Calculated properties

We ran PBEsol on the point defect V(Pt)^{×} (11-fold site) in LaPt6Ga4 (#187) (33-atom host supercell) and found that its average DOS within approximately ±0.4 eV of the Fermi level is 0.404 states/eV per atom.
We ran r2SCAN on PtPd2Ge4 (#166) and found that its average DOS within approximately ±0.4 eV of the Fermi level is 0.337 states/eV per atom.
When the point defect Cu(Ir) in Zr3Ir (#5) (1 out of 8) is calculated with PBEsol, the average DOS within approximately ±0.4 eV of the Fermi level is 1.132 states/eV per atom.
We ran optB88-vdW on the point defect Al(Si) (next to 1 C) in Ge3SiC (#8) (with 25% aluminum) and found that its average DOS within approximately ±0.4 eV of the Fermi level is 0.094 states/eV per atom.
We ran PBEsol on the point defect Ti(Ga)^{×} (next to 8 Ga and 4 Ti) in TiNbGa6 (#123) (32-atom host supercell) and found that its average DOS within approximately ±0.4 eV of the Fermi level is 0.329 states/eV per atom.
We ran PBEsol on F substituting for O (5-fold site) in La2Cu2O5 (Cm) (1 in 20) and found that its average DOS within approximately ±0.4 eV of the Fermi level is 0.396 states/eV per atom, its spin polarization around the Fermi energy is -17.64 %, its M_tot per cell is 1.763 Bohr magnetons and its largest on-site spin moment is 0.303 Bohr magnetons.
When the point defect V(Mg)^{×} (site 1 of 2) in Mg2IrCuO6 (#146) (40-atom host supercell) is calculated with PBEsol+U, the average DOS within approximately ±0.4 eV of the Fermi level is 0.591 states/eV per atom.
When the point defect Mo(Al) (next to 6 Al and 6 Co) in Co2Al5 (#194) (1 out of 20) is calculated with PBEsol, the average DOS within approximately ±0.4 eV of the Fermi level is 0.382 states/eV per atom.
When the point defect Si(Ni)^{×} in Hf4NiSi (#124) (24-atom host supercell) is calculated with PBEsol, the average DOS within approximately ±0.4 eV of the Fermi level is 0.862 states/eV per atom.
We ran r2SCAN on the point defect Au(Pt) (9-fold site) in LaPt3B (#99) (with 8.33% gold) and found that its average DOS within approximately ±0.4 eV of the Fermi level is 0.328 states/eV per atom.
When the point defect Rh(In) in B2 PdIn (with 12.5% rhodium) is calculated with r2SCAN, the average DOS within approximately ±0.4 eV of the Fermi level is 0.380 states/eV per atom.
We ran LDA on the point defect Ga(Al)^{×} (next to 4 Al and 8 Cu) in Cu7GaAl4 (#2) (24-atom host supercell) and found that its average DOS within approximately ±0.4 eV of the Fermi level is 0.231 states/eV per atom.
When the point defect As(Li)^{×} in Li2CaZrAs4 (#99) (32-atom host supercell) is calculated with optB88-vdW, the average DOS within approximately ±0.4 eV of the Fermi level is 0.252 states/eV per atom.
We ran WC on Ba2TaNbO6 (#225) and found that its average DOS within approximately ±0.4 eV of the Fermi level is 0.265 states/eV per atom.
We ran PBEsol on Pt4PdCu7 (#164) and found that its average DOS within approximately ±0.4 eV of the Fermi level is 0.430 states/eV per atom, its polycrystalline shear modulus in the Voigt-Reuss-Hill approximation is 81.75 GPa, its aggregate Young's modulus Y (VRH) is 217.3 GPa, its elastic tensor component C11 is 366.4 GPa, its elastic tensor component C12 is 155.7 GPa and its elastic tensor component C13 is 132.0 GPa.
When the point defect W(Mo) in TaMoS3Te (#10) (1 out of 4) is calculated with vdW-DF-cx, the average DOS within approximately ±0.4 eV of the Fermi level is 0.474 states/eV per atom.
We ran rev-vdW-DF2 on TaS2 (#166) and found that its average DOS within approximately ±0.4 eV of the Fermi level is 0.465 states/eV per atom.
When Pt substituting for Ag in Pd4AgZn5 (P4/mmm) (1 in 4) is calculated with MS1, the average DOS within approximately ±0.4 eV of the Fermi level is 0.246 states/eV per atom.
When the point defect Nb(W)^{×} in NbWMo6 (#123) (32-atom host supercell) is calculated with LAK, the average DOS within approximately ±0.4 eV of the Fermi level is 0.446 states/eV per atom.
When the point defect Be(Pd) (next to 2 Pd and 8 Ti) in Ti3Pd5 (#123) (with 10% beryllium) is calculated with OFR2, the average DOS within approximately ±0.4 eV of the Fermi level is 0.673 states/eV per atom.
When the point defect Pb(Ti) in Ti3AlC (#166) (1 out of 21) is calculated with r2SCAN+SOC, the average DOS within approximately ±0.4 eV of the Fermi level is 0.709 states/eV per atom.
We ran OFR2 on Ba2PtSi (#38) and found that its average DOS within approximately ±0.4 eV of the Fermi level is 0.628 states/eV per atom.
We ran r2SCAN on Ca2Cu2AsSb (P-6m2) (remark: doubtful: the average over energy may be far from the value at the Fermi level itself, and can even change the other way) and found that its average DOS within approximately ±0.4 eV of the Fermi level is 0.216 states/eV per atom.
When the point defect Sn(Pd) in Pd3Te8 (#148) (1 out of 9) is calculated with r2SCAN+SOC, the average DOS within approximately ±0.4 eV of the Fermi level is 0.534 states/eV per atom.